Simulation summary

Task: estimate the PBEsol result for the (001) surface of CaNiGa2 in Cmcm (6.9 Å film).
Answer: surface energy 1.28 J/m2

Q: What does PET-OMAD-S (machine-learned potential) give for the (10-10) surface plane of La3In2Ga in P-3m1, no. 164 (14.1 Å thin film)?
A: The surface energy is 0.69 J/m2.

Q: What does LDA+SOC give for the (110) surface of TiAu2Cu in P4/mmm (4.2 Å film) (remark: doubtful: it includes the strain energy of another functional's geometry)?
A: The surface energy is 1.71 J/m2.

Q: What does WC give for the (11-20) surface of TiPd4Al3 in R-3m (10.9 Å film) (remark: doubtful: it includes the strain energy of another functional's geometry)?
A: The surface energy is 1.59 J/m2.

Task: estimate the LDA result for the (100) surface plane of TiNi5Cu2 in I4/mmm, no. 139 (5.4 Å thin film) (remark: doubtful: it includes the strain energy of another functional's geometry).
Answer: surface energy 2.98 J/m2

Task: estimate the HSE06 result for the (0001) surface plane of Sc2Hf2Zr in R-3m, no. 166 (13.0 Å thin film) (remark: doubtful: it includes the strain energy of another functional's geometry).
Answer: surface energy 2.17 J/m2

Task: estimate the LDA result for the (101) surface of RhPt4Al5 in P4/m (5.6 Å film) (remark: doubtful: it includes the strain energy of another functional's geometry).
Answer: surface energy 1.97 J/m2

Q: What does r2SCAN give for the (110) surface plane of Ru4CoAl5 in P4/mmm, no. 123 (4.2 Å thin film)?
A: The surface energy is 2.46 J/m2.

Task: estimate the HISS result for the (001) surface of Pb2O3 in Pnma (11.7 Å film) (remark: doubtful: it includes the strain energy of another functional's geometry).
Answer: surface energy 0.54 J/m2

Task: estimate the PET-OMAD-S (machine-learned potential) result for the (101) surface plane of La4PdZn in P4/mcc, no. 124 (4.7 Å thin film).
Answer: surface energy 0.68 J/m2

Task: estimate the LDA result for the (11-20) surface plane of BaGeAs in P-6m2, no. 187 (13.7 Å thin film).
Answer: surface energy 0.44 J/m2

Task: estimate the PET-OMat-S (machine-learned potential) result for the (010) surface plane of TlMnCl3 in Pnma, no. 62 (3.8 Å thin film).
Answer: surface energy 0.05 J/m2

Q: What does optB86b-vdW give for the (001) surface of YS2 in P21/c (3.9 Å film) (remark: doubtful: it includes the strain energy of another functional's geometry)?
A: The surface energy is 0.66 J/m2.

Task: estimate the LDA result for the (010) surface plane of ordered Rb0.5K0.5Au in Amm2, no. 38 (14.1 Å thin film) (remark: doubtful: it includes the strain energy of another functional's geometry).
Answer: surface energy 0.36 J/m2

Task: estimate the PBEsol+D3(BJ)-ATM result for the (010) surface plane of KNa2P in Pmmn, no. 59 (6.4 Å thin film).
Answer: surface energy 0.55 J/m2

Q: What does MACE-MPA-0 (machine-learned potential) give for the (101) surface plane of Rb2Hg2SnI4 in I4/mmm, no. 139 (18.8 Å thin film)?
A: The surface energy is 0.06 J/m2.

Task: estimate the PBEsol result for the (10-10) surface plane of ScAu5 in P-62m, no. 189 (17.3 Å thin film).
Answer: surface energy 1.22 J/m2

Q: What does MACE-MPA-0 (machine-learned potential) give for the (100) surface plane of Fe3PtNi2 in Cmmm, no. 65 (3.6 Å thin film)?
A: The surface energy is 2.03 J/m2.

Task: estimate the SevenNet-l3i5 (machine-learned potential) result for the (010) surface plane of ordered Rb0.2K0.8F in C2/m, no. 12 (7.6 Å thin film).
Answer: surface energy 0.40 J/m2

Q: What does r²SCAN+D3(BJ)-ATM+SOC give for the (100) surface plane of V5Ge in Cmmm, no. 65 (6.2 Å thin film)?
A: The surface energy is 2.88 J/m2.

Task: estimate the HSE06 result for the (100) surface plane of ordered SnSi1.5Ge1.5C in I-4m2, no. 119 (7.5 Å thin film) (remark: doubtful: it includes the strain energy of another functional's geometry).
Answer: surface energy 1.06 J/m2

Task: estimate the HSE06 result for the (11-20) surface plane of La3ZnN in R-3c, no. 167 (10.6 Å thin film) (remark: doubtful: it includes the strain energy of another functional's geometry).
Answer: surface energy 0.99 J/m2

Q: What does mBEEF give for the (110) surface plane of RhNiCu4 in P4/mmm, no. 123 (7.3 Å thin film) (remark: doubtful: it includes the strain energy of another functional's geometry)?
A: The surface energy is 1.72 J/m2.

Q: What does SevenNet-0 (machine-learned potential) give for the (010) surface plane of La2NiSb in Pnma, no. 62 (6.7 Å thin film)?
A: The surface energy is 0.76 J/m2.